[DFT-PBEsol] δ-AuSn (space group P63/mmc): density of states within about 0.2 eV of the Fermi level = 0.317 states/eV per atom, mean Fermi velocity = 11.41 10⁵ m/s
[DFT-r2SCAN] half-Heusler MgNiBi (space group #216): density of states within about 0.2 eV of the Fermi level = 0.475 states/eV per atom, mean Fermi velocity = 6.911 10⁵ m/s
[DFT-PBEsol] VAl (space group P-6m2), +3% biaxial strain in the (0001) plane: density of states within about 0.2 eV of the Fermi level = 0.742 states/eV per atom, mean Fermi velocity = 3.581 10⁵ m/s, energy relative to the unstrained cell = 24.59 meV/atom, mean in-plane stress, positive in tension = 8.893 GPa
[PBE+D3(BJ)] Br2 Cu1 O2 Sr2 (space group #139), (100) biaxial strain, ε∥ = +2.4%, ε⊥ = 0: density of states within about 0.2 eV of the Fermi level = 0.141 states/eV per atom, energy relative to the unstrained cell = 6.126 meV/atom, mean in-plane stress, positive in tension = 2.179 GPa